Relaxed structures from a DFT study of S on Te's site in free-standing monolayer GaTe

They can include metastable forms and reference structures, such as a clean host or a free molecule. Learned potentials proposed many of the starting structures, and made any amorphous part.

A slab (Ga72STe71, charge -2), relaxed in HSE06:
144
Lattice="24.5458 0 0 -12.2729 21.2573 0 0 0 21" pbc="T T F"
Te 4.22 2.309 7.736
Te 2.057 5.996 7.746
Te 16.403 2.35 7.95
Te 0.032 2.443 7.859
Te 8.262 2.353 7.868
Te 12.327 2.356 7.902
Te 6.165 5.924 7.867
Te 10.262 5.927 7.897
Te 14.342 5.921 7.94
Te -0.015 9.433 7.936
Te 4.108 9.461 7.921
Te 8.204 9.487 7.924
Te 2.048 12.982 7.95
Te -6.119 20.069 7.937
Te -2.011 20.056 7.923
Te -2.069 5.834 8.041
Te 18.418 5.907 7.968
Te -4.1 9.444 7.979
Te 12.29 9.489 7.953
Te 16.367 9.476 7.974
Te -6.156 13.022 7.995
Te -2.051 12.976 7.968
Te 6.151 13.008 7.965
Te 10.243 13.047 7.994
Te 14.313 13.047 8
Te -4.091 16.525 7.961
Te 0.01 16.515 7.956
Te 4.113 16.533 7.986
Te -8.221 16.6 8.02
Te 8.205 16.579 8.025
Te 12.256 16.613 8.05
Te 2.081 20.062 7.953
Te 6.184 20.081 8.026
Te 20.511 2.351 8.095
Te -10.279 20.195 8.074
Te 10.299 20.157 8.19
Ga 2.206 3.616 8.999
Ga 8.208 0.001 9.149
Ga 6.171 3.526 9.067
Ga 10.278 3.549 9.132
Ga 4.07 7.058 9.113
Ga 8.197 7.101 9.134
Ga 4.123 0.061 9.203
Ga 14.357 3.541 9.175
Ga 18.43 3.545 9.241
Ga 0.029 7.04 9.16
Ga -4.087 7.076 9.245
Ga 12.29 7.108 9.174
Ga 16.383 7.098 9.207
Ga -6.132 10.648 9.229
Ga -2.039 10.606 9.215
Ga 2.042 10.603 9.177
Ga 6.139 10.632 9.186
Ga 10.236 10.668 9.202
Ga 14.326 10.672 9.221
Ga -4.084 14.173 9.223
Ga 0.004 14.153 9.206
Ga 4.091 14.163 9.214
Ga 8.179 14.208 9.243
Ga -6.126 17.735 9.221
Ga -2.037 17.706 9.194
Ga 2.055 17.704 9.211
Ga 0.028 21.255 9.169
Ga 4.12 21.253 9.229
Ga -8.194 14.236 9.252
Ga 12.276 14.248 9.265
Ga 6.148 17.725 9.276
Ga -10.255 17.837 9.29
Ga 20.465 0.005 9.395
Ga -1.919 3.473 9.362
Ga 10.22 17.766 9.382
Ga 0.023 0.236 9.486
Ga 2.16 3.148 11.405
Ga 6.217 3.535 11.522
Ga 8.224 0.003 11.602
Ga 10.278 3.547 11.582
Ga 14.326 3.539 11.627
Ga 0.023 6.95 11.616
Ga 3.997 6.919 11.568
Ga 8.187 7.097 11.585
Ga 12.279 7.106 11.626
Ga 2.034 10.565 11.63
Ga 6.101 10.565 11.637
Ga -2.041 17.702 11.647
Ga 0.018 21.253 11.622
Ga 4.18 0.041 11.671
Ga 0.629 1.17 11.723
Ga 18.368 3.522 11.686
Ga 20.461 7.047 11.693
Ga 16.373 7.098 11.66
Ga -6.132 10.647 11.683
Ga -2.029 10.569 11.669
Ga 10.229 10.662 11.654
Ga 14.322 10.673 11.673
Ga 0.001 14.136 11.659
Ga 4.075 14.136 11.667
Ga -4.079 14.16 11.675
Ga 8.14 14.168 11.696
Ga -8.203 14.258 11.706
Ga 12.272 14.264 11.718
Ga -6.124 17.73 11.673
Ga 2.039 17.693 11.663
Ga 6.126 17.707 11.733
Ga -10.3 17.929 11.741
Ga 4.096 21.237 11.683
Ga 10.15 17.82 11.836
Ga 8.235 21.203 11.849
Ga 22.558 3.339 11.853
Te 2.005 5.589 12.75
Te 8.251 2.379 12.816
Te 6.151 5.886 12.789
Te 10.23 5.908 12.842
Te 4.058 9.315 12.835
Te 4.282 2.405 12.869
Te 12.285 2.365 12.866
Te 16.309 2.356 12.92
Te -2.039 5.861 12.9
Te 14.309 5.91 12.877
Te 18.381 5.906 12.929
Te 0.021 9.347 12.873
Te -4.096 9.439 12.924
Te 8.187 9.437 12.873
Te 12.272 9.461 12.894
Te 16.356 9.465 12.914
Te -2.036 12.948 12.909
Te 2.035 12.928 12.896
Te 6.1 12.915 12.908
Te -6.147 13.023 12.924
Te 10.223 13.01 12.922
Te 14.314 13.026 12.94
Te -4.076 16.524 12.913
Te -0.009 16.505 12.901
Te 4.054 16.491 12.926
Te -8.211 16.641 12.929
Te -6.049 20.087 12.899
Te -2.02 20.077 12.871
Te 2.024 20.061 12.9
Te -10.22 20.344 12.917
Te 20.329 2.373 12.979
Te 8.119 16.47 12.994
Te 12.268 16.604 12.989
Te 6.073 20.054 12.988
Te 10.219 20.073 13.062
S -0.724 2.133 13.264

A slab (Ga72STe71, charge +1, net moment 1 μB), relaxed in rev-vdW-DF2:
144
Lattice="24.6431 0 0 -12.3216 21.3416 0 0 0 21" pbc="T T F"
Te -0.002 2.378 7.914
Te 4.119 2.376 8.018
Te 20.523 2.374 8.012
Te -2.059 5.942 8.007
Te 2.056 5.943 8.008
Te 6.162 5.934 8.04
Te 18.481 5.932 8.046
Te -0.002 9.496 8.031
Te -10.259 20.149 8.036
Te 10.254 20.149 8.028
Te -6.145 20.151 8.031
Te -2.053 20.161 8.045
Te 2.051 20.162 8.047
Te 6.146 20.152 8.024
Te 8.211 2.374 8.052
Te 12.319 2.372 8.07
Te 16.431 2.373 8.055
Te 10.262 5.929 8.083
Te 14.377 5.929 8.09
Te -4.111 9.483 8.051
Te 4.11 9.482 8.054
Te 8.212 9.489 8.065
Te 12.319 9.493 8.088
Te 16.43 9.491 8.072
Te -6.167 13.043 8.06
Te -2.062 13.044 8.065
Te 2.057 13.044 8.074
Te 6.167 13.041 8.066
Te 10.266 13.046 8.06
Te 14.374 13.047 8.062
Te -8.215 16.596 8.057
Te -4.109 16.6 8.053
Te -0.002 16.607 8.069
Te 4.109 16.602 8.061
Te 8.214 16.598 8.054
Te 12.319 16.591 8.05
Ga -0.006 0.036 9.229
Ga -2.033 3.549 9.234
Ga 2.027 3.551 9.232
Ga 4.124 0.004 9.289
Ga 8.217 0.001 9.325
Ga 20.518 0.003 9.291
Ga 10.26 3.549 9.341
Ga 14.38 3.545 9.341
Ga 6.156 3.566 9.32
Ga 18.49 3.561 9.32
Ga -4.101 7.108 9.321
Ga -0.002 7.118 9.289
Ga 4.102 7.104 9.321
Ga 8.199 7.119 9.339
Ga 12.317 7.117 9.344
Ga 16.442 7.119 9.338
Ga -6.153 10.674 9.343
Ga -2.055 10.664 9.324
Ga 2.052 10.66 9.323
Ga 6.156 10.669 9.343
Ga 10.256 10.682 9.347
Ga 14.381 10.682 9.346
Ga -8.215 14.229 9.343
Ga -4.117 14.233 9.335
Ga -0.006 14.231 9.329
Ga 4.117 14.233 9.334
Ga 8.218 14.233 9.344
Ga 12.319 14.226 9.341
Ga -6.161 17.789 9.325
Ga -2.063 17.796 9.331
Ga 2.057 17.797 9.331
Ga 6.165 17.795 9.325
Ga 10.27 17.787 9.32
Ga 14.369 17.782 9.319
Ga -0.002 21.336 9.336
Ga 4.108 21.338 9.326
Ga 4.119 0.007 11.749
Ga 20.523 0.007 11.748
Ga -0.005 0.161 11.695
Ga -1.929 3.49 11.695
Ga 1.924 3.491 11.694
Ga -0.002 7.112 11.745
Ga 8.211 0.002 11.782
Ga 16.435 -0.001 11.783
Ga 10.249 3.548 11.802
Ga 14.391 3.544 11.803
Ga 6.117 3.563 11.778
Ga 18.529 3.558 11.779
Ga -4.079 7.075 11.778
Ga 4.08 7.071 11.778
Ga 8.192 7.115 11.798
Ga 12.316 7.116 11.808
Ga 16.449 7.115 11.799
Ga -6.146 10.666 11.801
Ga -2.054 10.658 11.783
Ga 2.05 10.654 11.784
Ga 6.149 10.661 11.801
Ga 10.254 10.683 11.806
Ga 14.382 10.683 11.806
Ga -8.219 14.239 11.801
Ga -4.118 14.232 11.793
Ga -0.005 14.229 11.792
Ga 4.117 14.232 11.795
Ga 8.222 14.243 11.802
Ga 12.319 14.234 11.798
Ga -6.165 17.794 11.783
Ga -2.065 17.797 11.79
Ga 2.059 17.798 11.791
Ga 6.169 17.799 11.784
Ga 10.287 17.823 11.78
Ga 14.352 17.818 11.78
Ga -0.002 21.336 11.792
S 0 2.379 12.604
Te 4.014 2.376 13.002
Te 20.628 2.373 13.01
Te -2.004 5.851 13.014
Te 2.001 5.851 13.012
Te 2.055 13.035 13.044
Te -10.311 20.241 12.984
Te 10.307 20.242 12.994
Te 8.173 2.371 13.062
Te 12.319 2.368 13.067
Te 16.468 2.369 13.06
Te 6.14 5.921 13.073
Te 10.254 5.926 13.062
Te 14.384 5.926 13.055
Te 18.503 5.92 13.067
Te -4.089 9.453 13.063
Te -0.002 9.466 13.052
Te 4.088 9.451 13.06
Te 8.205 9.484 13.08
Te 12.319 9.493 13.065
Te 16.437 9.486 13.073
Te -6.162 13.045 13.077
Te -2.059 13.035 13.053
Te 6.163 13.043 13.072
Te 10.268 13.054 13.086
Te 14.373 13.055 13.083
Te -8.23 16.631 13.058
Te -4.116 16.606 13.066
Te -0.003 16.606 13.051
Te 4.115 16.608 13.059
Te 8.23 16.633 13.062
Te 12.319 16.617 13.063
Te -6.171 20.166 13.054
Te -2.061 20.164 13.073
Te 2.059 20.165 13.071
Te 6.172 20.167 13.061

A slab (Ga72STe71), relaxed in rev-vdW-DF2:
144
Lattice="24.6431 0 0 -12.3216 21.3416 0 0 0 21" pbc="T T F"
Te 0 2.371 7.905
Te 4.111 2.37 8.033
Te 20.533 2.37 8.032
Te -2.055 5.931 8.033
Te 2.054 5.932 8.033
Te 0 9.496 8.047
Te -10.266 20.153 8.033
Te -6.152 20.151 8.046
Te 6.152 20.15 8.047
Te 10.265 20.152 8.033
Te 8.212 2.373 8.074
Te 12.322 2.374 8.082
Te 16.431 2.373 8.074
Te 6.164 5.93 8.064
Te 10.269 5.928 8.083
Te 14.374 5.928 8.082
Te 18.479 5.93 8.065
Te -4.108 9.482 8.074
Te 4.108 9.482 8.073
Te 8.215 9.485 8.083
Te 12.321 9.485 8.087
Te 16.428 9.485 8.083
Te -6.163 13.04 8.082
Te -2.055 13.044 8.07
Te 2.055 13.044 8.07
Te 6.163 13.04 8.082
Te 10.268 13.041 8.083
Te 14.375 13.041 8.083
Te -8.217 16.599 8.074
Te -4.107 16.597 8.07
Te 0 16.599 8.073
Te 4.106 16.597 8.07
Te 8.217 16.599 8.074
Te 12.321 16.595 8.064
Te -2.052 20.156 8.07
Te 2.051 20.156 8.07
Ga 0 0.044 9.259
Ga -2.014 3.534 9.258
Ga 2.014 3.534 9.258
Ga 6.147 3.556 9.336
Ga 18.497 3.556 9.336
Ga -4.1 7.102 9.336
Ga -0.001 7.119 9.31
Ga 4.1 7.102 9.336
Ga -2.05 10.67 9.342
Ga 2.05 10.67 9.342
Ga 0 14.227 9.349
Ga -10.275 17.796 9.337
Ga -6.16 17.789 9.342
Ga -2.055 17.785 9.349
Ga 2.055 17.785 9.349
Ga 6.16 17.788 9.342
Ga 10.274 17.795 9.337
Ga -8.211 21.338 9.311
Ga -4.111 21.338 9.342
Ga 4.11 21.338 9.342
Ga 8.21 21.339 9.31
Ga 12.321 -0.001 9.352
Ga 10.264 3.556 9.358
Ga 14.379 3.556 9.358
Ga 8.211 7.112 9.355
Ga 12.321 7.112 9.362
Ga 16.431 7.112 9.355
Ga -6.158 10.668 9.358
Ga 6.158 10.668 9.358
Ga 10.267 10.671 9.363
Ga 14.376 10.671 9.362
Ga -8.215 14.232 9.358
Ga -4.106 14.228 9.352
Ga 4.106 14.228 9.352
Ga 8.215 14.231 9.358
Ga 12.322 14.231 9.355
Ga 0 0.164 11.716
Ga -1.913 3.476 11.717
Ga 1.912 3.476 11.716
Ga 4.105 0.001 11.766
Ga 8.205 -0.001 11.799
Ga 12.322 -0.001 11.809
Ga 16.438 -0.002 11.799
Ga 20.538 0.001 11.766
Ga 6.109 3.555 11.794
Ga 10.253 3.554 11.816
Ga 14.39 3.555 11.816
Ga 18.535 3.554 11.794
Ga -4.079 7.07 11.794
Ga 0 7.112 11.765
Ga 4.079 7.07 11.794
Ga 8.205 7.108 11.812
Ga 12.322 7.111 11.82
Ga 16.438 7.108 11.812
Ga -6.151 10.659 11.816
Ga -2.048 10.664 11.799
Ga 2.048 10.664 11.799
Ga 6.151 10.659 11.816
Ga 10.265 10.672 11.82
Ga 14.378 10.672 11.82
Ga -8.22 14.242 11.816
Ga -4.107 14.228 11.809
Ga 0 14.225 11.806
Ga 4.107 14.228 11.809
Ga 8.22 14.242 11.816
Ga 12.322 14.239 11.813
Ga -10.292 17.832 11.794
Ga -6.164 17.793 11.799
Ga -2.056 17.786 11.806
Ga 2.056 17.786 11.806
Ga 6.164 17.793 11.8
Ga 10.292 17.831 11.794
S 0 2.372 12.67
Te 4.01 2.369 13.028
Te 20.633 2.369 13.029
Te -2.003 5.845 13.028
Te 2.003 5.846 13.028
Te -10.314 20.241 13.028
Te 10.314 20.241 13.028
Te 8.175 2.37 13.073
Te 12.322 2.371 13.086
Te 16.468 2.37 13.073
Te 6.142 5.918 13.08
Te 10.261 5.926 13.093
Te 14.382 5.926 13.093
Te 18.501 5.918 13.08
Te -4.087 9.452 13.073
Te 0 9.467 13.072
Te 4.087 9.452 13.073
Te 8.209 9.48 13.093
Te 12.322 9.485 13.095
Te 16.434 9.48 13.093
Te -6.16 13.042 13.087
Te -2.054 13.035 13.082
Te 2.053 13.035 13.082
Te 6.16 13.042 13.086
Te 10.27 13.049 13.093
Te 14.374 13.049 13.093
Te -8.233 16.633 13.073
Te -4.114 16.603 13.082
Te 0 16.599 13.082
Te 4.113 16.603 13.082
Te 8.233 16.633 13.074
Te 12.322 16.62 13.081
Te -6.177 20.165 13.073
Te -2.06 20.16 13.082
Te 2.06 20.159 13.082
Te 6.177 20.165 13.072

A slab (Ga72STe71, charge -2), relaxed in rev-vdW-DF2:
144
Lattice="24.6431 0 0 -12.3216 21.3416 0 0 0 21" pbc="T T F"
Te 4.224 2.313 7.729
Te 2.057 6.031 7.711
Te 0.03 2.439 7.844
Te 8.283 2.363 7.859
Te 12.369 2.368 7.888
Te 16.465 2.362 7.934
Te 6.18 5.944 7.851
Te 10.295 5.949 7.881
Te 14.393 5.943 7.925
Te 18.486 5.932 7.948
Te -0.023 9.474 7.912
Te 4.118 9.499 7.9
Te 8.23 9.522 7.904
Te 12.332 9.524 7.935
Te 2.05 13.037 7.928
Te 6.169 13.06 7.942
Te -4.114 16.593 7.947
Te 0.002 16.585 7.939
Te -2.029 20.139 7.911
Te 2.081 20.146 7.937
Te -6.157 20.153 7.929
Te -2.082 5.857 8.022
Te -4.122 9.484 7.959
Te 16.427 9.512 7.956
Te -2.066 13.031 7.95
Te -6.185 13.075 7.978
Te 10.277 13.096 7.974
Te 14.365 13.095 7.979
Te 4.122 16.601 7.965
Te 8.227 16.639 7.997
Te -8.256 16.665 8.002
Te 12.301 16.672 8.02
Te 6.199 20.161 7.999
Te 20.593 2.365 8.069
Te -10.329 20.274 8.059
Te 10.323 20.224 8.151
Ga 2.2 3.642 9.014
Ga 6.18 3.539 9.079
Ga 10.31 3.563 9.145
Ga 4.074 7.086 9.114
Ga 8.221 7.128 9.142
Ga 8.23 0.002 9.163
Ga 12.343 0.001 9.181
Ga 4.125 0.061 9.224
Ga 14.41 3.555 9.185
Ga 18.505 3.56 9.248
Ga 0.028 7.072 9.158
Ga 12.331 7.135 9.183
Ga 16.443 7.125 9.215
Ga 20.535 7.106 9.249
Ga 2.044 10.648 9.178
Ga -6.161 10.69 9.237
Ga -2.052 10.652 9.22
Ga 6.156 10.676 9.19
Ga 10.27 10.708 9.207
Ga 14.377 10.712 9.228
Ga -4.106 14.232 9.233
Ga -0.002 14.212 9.212
Ga 4.103 14.221 9.217
Ga 8.203 14.263 9.247
Ga -6.156 17.809 9.233
Ga -2.052 17.779 9.206
Ga 2.056 17.777 9.218
Ga 4.132 21.339 9.236
Ga -8.232 14.291 9.259
Ga 12.319 14.302 9.266
Ga 6.167 17.797 9.276
Ga -10.304 17.904 9.288
Ga 20.539 0.006 9.386
Ga -1.922 3.482 9.362
Ga 10.252 17.828 9.379
Ga -0.003 0.214 9.495
Ga 2.132 3.162 11.433
Ga 6.224 3.549 11.539
Ga 8.251 0.003 11.621
Ga 12.338 -0.002 11.638
Ga 10.31 3.561 11.6
Ga 14.38 3.553 11.642
Ga 4.002 6.946 11.576
Ga 0.021 6.985 11.619
Ga 8.213 7.126 11.597
Ga 12.32 7.133 11.64
Ga 2.036 10.612 11.635
Ga 6.12 10.608 11.645
Ga 4.197 0.034 11.698
Ga 0.631 1.134 11.736
Ga 18.442 3.538 11.698
Ga 16.433 7.126 11.673
Ga 20.532 7.077 11.703
Ga -2.043 10.612 11.678
Ga -6.163 10.691 11.696
Ga 10.263 10.705 11.664
Ga 14.372 10.713 11.685
Ga -4.1 14.216 11.689
Ga -0.004 14.194 11.67
Ga 4.089 14.196 11.675
Ga 8.169 14.229 11.705
Ga -8.243 14.315 11.718
Ga 12.315 14.318 11.724
Ga -6.154 17.799 11.689
Ga -2.055 17.773 11.664
Ga 2.044 17.766 11.675
Ga 6.151 17.781 11.738
Ga -10.353 17.992 11.744
Ga 4.118 21.323 11.695
Ga 10.19 17.89 11.838
Ga 8.271 21.296 11.844
Ga 22.655 3.366 11.856
Te 2 5.613 12.793
Te 6.164 5.913 12.825
Te 4.279 2.414 12.918
Te 8.268 2.391 12.857
Te 12.329 2.376 12.908
Te -2.049 5.889 12.931
Te 10.262 5.933 12.883
Te 14.36 5.934 12.916
Te 0.018 9.386 12.907
Te 4.065 9.351 12.865
Te 8.212 9.476 12.91
Te 12.314 9.499 12.931
Te -2.048 12.999 12.947
Te 2.041 12.982 12.93
Te 6.12 12.969 12.942
Te -0.012 16.572 12.94
Te 2.035 20.143 12.938
Te -6.073 20.162 12.949
Te -2.03 20.158 12.913
Te 16.375 2.366 12.958
Te 20.424 2.388 13.009
Te 18.449 5.931 12.969
Te -4.118 9.477 12.961
Te 16.415 9.502 12.953
Te -6.179 13.077 12.962
Te 10.257 13.062 12.957
Te 14.363 13.077 12.976
Te 8.152 16.545 13.03
Te -4.097 16.588 12.955
Te 4.072 16.561 12.959
Te -8.255 16.709 12.966
Te 12.308 16.666 13.024
Te 6.112 20.138 13.02
Te 10.314 20.187 13.029
Te -10.269 20.414 12.966
S -0.707 2.15 13.289
